First-principles data

[r2SCAN] Li₃P₂ (Immm, #71): net magnetization = 0.00 Bohr magnetons per atom
[PBEsol] ZrMgSi (Pnma, #62): mean atomic volume = 18.0 Å³ per atom